{"compound": "α-cristobalite SiO2(101) terminated by 4.9 non-geminal single silanol groups per nm²", "system": "reaction O-H* + VO(OiPr)3 → O-VO(OiPr)2* + iPrOH (first ligand exchange), 1.63 nm² simulation cell", "method": "rev-vdW-DF2//r²SCAN+rVV10", "remark": "r2SCAN+rVV10 missed its lab check on barriers", "activation barrier relative to the adsorbed state [eV]": 0.73, "relative energy of the transition state (zero = separated reactants) [eV]": -0.52, "reverse activation energy from the adsorbed products [eV]": 0.10, "overall barrier height, largest energy difference between any state and a later, higher one, counting desorption [eV]": 0.73}
{"compound": "F-Si(110) surface with each top Si atom singly terminated", "system": "etch step (*Si)(*SiF)2SiF + HF(g) → (*SiF)2SiF2 + *SiH (HF breaking the Si-Si back bond), lateral cell size: 1.25 nm²", "method": "r²SCAN+rVV10", "remark": "this method missed its lab check on barriers", "activation barrier relative to the adsorbed reactants [eV]": 1.64, "transition state energy ETS referenced to the free reactants [eV]": 1.35, "reverse barrier [eV]": 2.23, "overall activation energy (maximum energy increase from any state to any subsequent state) [eV]": 1.64}